crystal & space group & system & theory & remark & result \\
\hline
KNiPS$_4$ & #136 & - & r2SCAN+rVV10 & - & energy of formation -0.71 eV/atom \\
Zr$_2$Zn$_7$ & #166 & - & r2SCAN & - & states at the Fermi level per eV per atom of its element (Zr 4d) 1.51; states at the Fermi level per eV per atom of its element (Zn 3d) 0.013 \\
ScTi$_2$Mo & #123 & - & r2SCAN & - & plasma frequency 3.48 eV; rms Fermi velocity 3.16 ×10⁵ m/s; resistivity times mean free path 13.3 ×10⁻¹⁶ Ω m²; lowest plasma frequency 3.13 eV; highest plasma frequency 3.64 eV; resistivity times mean free path along best axis 11.9 ×10⁻¹⁶ Ω m² \\
Y$_3$RhPt$_2$In$_2$Sn & #38 & 119Sn Mössbauer spectroscopy & r2SCAN & - & isomer shift against CaSnO3 or SnO2 (Sn) 1.69 mm/s; quadrupole splitting (Sn) 0.23 mm/s; field gradient Vzz (Sn) -2.72 ×10²¹ V/m²; field gradient's asymmetry (Sn) 0.19 \\
Ca$_2$Ni$_3$GaGe$_4$ & #115 & - & r2SCAN & - & colour CIELAB (L*) 74; colour CIELAB (a*) 1; colour CIELAB (b*) 9; colour CIELAB (C*) 9 \\
MgHf$_2$N$_3$ & #62 & - & r2SCAN & - & states at the Fermi level per eV per atom of its element (Hf 5d) 0.34; states at the Fermi level per eV per atom of its element (N 2p) 0.059 \\
BaNiRu2O8 & C2/m & - & r2SCAN+U & - & mean Bader basin volume (Ba) 25.4 Å³; mean Bader basin volume (Ni) 8.4 Å³; mean Bader basin volume (Ru) 12.5 Å³; mean Bader basin volume (O) 15.5 Å³ \\
Ba3Rh2Al3 & Pnma & - & r2SCAN & - & calculated band gap 0.00 eV \\
BaLa$_3$Ru & #12 & - & r2SCAN & - & interband ε2 (0.5 eV) 63; interband ε2 (0.75 eV) 44; interband ε2 (1 eV) 33; interband ε2 (1.25 eV) 23; interband ε2 (1.5 eV) 20; interband ε2 (2 eV) 17 \\
CsNiRuBr$_6$ & #149 & - & r2SCAN+U+rVV10 & - & electron mass (in the ab plane) 15 m_e \\
CaZn$_2$ & #74 & - & r2SCAN & - & interband ε2 (0.5 eV) 50; interband ε2 (0.75 eV) 54; interband ε2 (1 eV) 36; interband ε2 (1.25 eV) 26; interband ε2 (1.5 eV) 21; interband ε2 (2 eV) 19 \\
CeRhIrGe$_2$ & #129 & - & r2SCAN & - & states at Fermi level with spin-orbit coupling 0.70 per eV per atom \\
ScFeZn$_{11}$ & #12 & - & r2SCAN & - & mean Bader basin volume (Sc) 12.6 Å³; mean Bader basin volume (Fe) 13.3 Å³; mean Bader basin volume (Zn) 14.9 Å³ \\
SnCaSr2N & P4/mmm & - & r2SCAN+rVV10 & - & absorption of a small sphere in water (400 to 700 nm) 9.9 μm²/μm³; absorption of a small sphere in water (700 to 1350 nm) 15 μm²/μm³ \\
Li$_4$ZrF$_8$ & #62 & - & r2SCAN & - & calculated band gap 6.95 eV \\
RbTlSe & #11 & - & r2SCAN+rVV10 & - & hole mass (along b) 0.74 m_e; hole mass (along a) 0.80 m_e; hole mass (normal to the ab plane) 8.2 m_e \\
Sr2Pb2HoCu3O8 & P4/mmm & - & HSE06 & 4f levels left out & calculated least direct gap 2.21 eV; calculated band gap with spin-orbit coupling 2.18 eV \\
C$_4$H$_{16}$I$_4$N$_2$O$_2$Pb & #14 & - & r2SCAN+rVV10 & - & electrons per atom (filled shells, N 2p) 3.9; band centre from the valence band top (filled shells, N 2p) -8.74 eV; electrons per atom (filled shells, H 1s) 0.6; band centre from the valence band top (filled shells, H 1s) -7.02 eV; electrons per atom (filled shells, Pb 6s) 2.0; band centre from the valence band top (filled shells, Pb 6s) -7.10 eV \\
V$_2$MoRu & #123 & - & r2SCAN & - & field gradient Vzz (V) 0.86 ×10²¹ V/m²; field gradient's asymmetry (V) 0.73; quadrupole coupling size (V) 1.08 MHz; highest NQR line (V) 0.219 MHz; field gradient Vzz (Mo) -5.17 ×10²¹ V/m²; field gradient's asymmetry (Mo) 0.00 \\
Ba$_2$HoO$_3$Cl & #129 & - & r2SCAN & - & nearest neighbours (Ho–O) 2.13 Å; nearest neighbours (Ba–O) 2.51 Å; nearest neighbours (Ho–Cl) 3.06 Å \\
SrGaTaO$_5$ & #15 & - & r2SCAN shifted to the HSE06 gap & - & refractive index at long wavelengths 1.91; electronic permittivity 3.65; refractive index at 589 nm 1.95; birefringence at long wavelengths 0.017; birefringence at 589 nm 0.021; Abbe number 37 \\
GaAlVF$_6$ & #149 & - & HSE06 & - & sizes of the largest moments within atomic spheres (V) 2.29 μB \\
Pb2InI5 & I4/mcm & - & r2SCAN & - & r2SCAN gap without the coupling 2.07 eV \\
Sc$_7$Cu$_2$Te$_2$ & #44 & - & r2SCAN & - & states at the Fermi level per eV per atom of its element (Sc 3d) 0.99; states at the Fermi level per eV per atom of its element (Cu 3d) 0.11; states at the Fermi level per eV per atom of its element (Te 5s) 0.008; states at the Fermi level per eV per atom of its element (Te 5p) 0.038 \\